DFT results

We ran transition-state theory on r2SCAN+rVV10 on the reaction NH3 → NH2* + H* (dissociative adsorption) on pristine Ni(111) surface (0.83 nm² cell) (remark: this method missed its lab check on barriers) and found that its log10 of the rate in s⁻¹ per unoccupied site for gas-phase reactant at 1 Torr crossing the barrier at 300 °C is 1.1, its log10 of the rate in s⁻¹ per unoccupied site for gas-phase reactant at 1 Torr crossing the barrier at 400 °C is 1.3, its log10 k_ads→TS (k in s⁻¹) at 100 °C is -2.7, its log10 k_ads→TS (k in s⁻¹) at 200 °C is 0.5, its log10 k_ads→TS (k in s⁻¹) at 300 °C is 2.5 and its log10 k_ads→TS (k in s⁻¹) at 400 °C is 4.0.
We ran r2SCAN molecular dynamics on the recoil ejection of N from the surface of molybdenum (110) (clean starting surface, added nitrogen coverage 14.3 nm⁻²) (kick along the outward normal to the N atom, which has 2 N-Mo bonds to the surface and is outermost, 0.84 nm² cell at 0 K, one trajectory after a recoil of 8.372 eV) and found that its outward z-displacement of N at time 68.85 fs is 3.54 angstrom.
When CH3CH2CCH/CoSi2(110) with mixed Co/Si termination is calculated with rev-vdW-DF2 (remark: this method missed its lab check), the energy of adsorption (negative = exothermic) is -2.63 eV and the reaction energy of formation from gaseous CH4 and gaseous H2 is 2.85 eV.
When Y on Al's site next to a vacancy of N in wurtzite AlN (P63mc) (in its lowest form at each charge) is calculated with DD-r2SCAN (remark: not checked against measurements), the Ω_rel at q = 0 is 9.8 Å3, the strain derivative of the formation energy in charge state 0 under tensile biaxial strain in the (001) plane is -196 meV/%, the strain derivative of the defect formation energy for uniaxial stress along [100] (tensile strain positive), charge state 0, minimum over defect orientations is -94 meV/% and the dE_f/dε for uniaxial stress ∥ [100] (ε > 0 in tension, q = 0, max. over orientations) is -22 meV/%.
We ran transition-state theory with Eckart tunneling on r2SCAN-D4//ωB97X-D3(BJ) on the protonolysis channel of the gas-phase RuF5 + HN(CH3)2 reaction leading to Ru(N(CH3)2)F4 + HF (remark: the same calculation in ωB97M-V missed its lab check on rates; in ωB97M-V at 300 °C it's limited by collisions, so only an upper bound; needs a change of spin, so may be far slower; overstated, as the saddle lies below the reactants) and found that its quartet-channel log₁₀[k_HPL/(cm³ molecule⁻¹ s⁻¹)] at 100 °C is -9.4, its quartet-channel log₁₀[k_HPL/(cm³ molecule⁻¹ s⁻¹)] at 200 °C is -9.4, its quartet-channel log₁₀[k_HPL/(cm³ molecule⁻¹ s⁻¹)] at 300 °C is -9.3 and its quartet-channel log₁₀[k_HPL/(cm³ molecule⁻¹ s⁻¹)] at 400 °C is -9.3.
When H diffusion along the bcc Nb Σ5[001](210) STGB is calculated with RPBE (remark: the same calculation in r2SCAN missed its lab check), the substitutional hydrogen energy relative to the most stable hydrogen state there is 0.94 eV and the excess energy of H on an interstitial site over the most favorable H configuration there is 0.00 eV.
When the reaction SiI3CH3* → SiI2CH3* + I* on Mo/Si-terminated tetragonal MoSi2(110) is calculated with harmonic transition-state theory on rev-vdW-DF2 (remark: this method missed its lab check on barriers; the saddle has no imaginary mode on a rigid slab; the barrier may be too low, as DFT didn't follow the whole path; an earlier saddle may be higher), the log10(k1/s⁻¹), forward step, T = 200 °C is 9.8, the log10(k1/s⁻¹), forward step, T = 300 °C is 10.3, the log10(k1/s⁻¹), forward step, T = 400 °C is 10.7, the log10 of the reverse rate coefficient in s⁻¹ per surface site at 300 °C, for unit coverages of the reacting species is 3.2 and the reactive sticking coefficient at 300 °C (log10) is 0.0.
When CoAl (cobalt monoaluminide) (Pm-3m) (in shear on (112) along [-1-11], other stresses relaxed) is calculated with DFT (PBEsol) (remark: the same calculation in r2SCAN missed its lab check), the theoretical shear strength at the first true-stress peak is 12.5 GPa.